DFT results

Within PBEsol, Au₅SiP [P4/mmm] is found to have a lowest optical-branch frequency at the BZ center (negative for an imaginary mode) of 32.42 cm⁻¹.
PtSn₂S₃Se₃ [P3m1] was studied in rVV10, where its Hill shear modulus equals 21.10 GPa, its VRH Young's modulus equals 54.13 GPa, its stiffness matrix element C11 equals 121.3 GPa, its stiffness matrix element C12 equals 39.84 GPa, its stiffness matrix element C13 equals 24.33 GPa and its stiffness matrix element C33 equals 34.02 GPa.
TaMn4Ru [F-43m] was studied in r²SCAN (remark: doubtful: the reference from which the result counts may be unsound), where its ΔEf equals 0.16 eV per atom.
Hg₄STe₃ [R3m] (constrained to the Cd₄STe₃ lattice) was studied in r²SCAN, where its average nearest-neighbor distance equals 2.729 Å and its mean Hg-site bond distance (CN = 4) equals 2.771 Å.
In3Al2N4As [R3m] was studied in rVV10 (remark: doubtful), where its near-Fermi-level density of states (DOS, window half-width ≈ 0.2 eV) equals 0.055 states/eV per atom.
CsKFeGeTe₄ [I222] was studied in HSE06, where its harmonic mean of the directional hole effective masses equals 0.403 m₀, its largest local magnetic moment (spin contribution) equals 3.684 μ_B and its mixing enthalpy with respect to I4̄2m K₂FeGeTe₄ and I4̄2m Cs₂FeGeTe₄ equals 7.826 meV/atom.
barium cyanamide (BaCN₂) [R3̄m] was studied in PBEsol, where its Hill shear modulus equals 8.96 GPa, its VRH Young's modulus equals 25.43 GPa, its stiffness matrix element C11 equals 73.15 GPa, its stiffness matrix element C12 equals 36.07 GPa and its stiffness matrix element C13 equals 41.32 GPa.
AgZn₂ [P3̄m1] was studied in HSE06, where its ΔEf equals -0.02 eV per atom.
ScSi₂NbO₈ [I4̄m2] was studied in DD-r2SCANH, where its calculated minimum direct band gap equals 5.415 eV.
MgHgGe₂P₄ [I4̄] was studied in AM05, where its me* equals 0.09 m₀.
Within PET-OMAD-S (machine-learned potential), stannite copper cadmium tin sulfide is found to have a V/N of 20.7 A^3/atom.
Within SOGGA11-X, GaAlS₃ [Cc] (uniaxial strain ε = +1% along [001]) is found to have a calculated minimum direct band gap of 5.256 eV.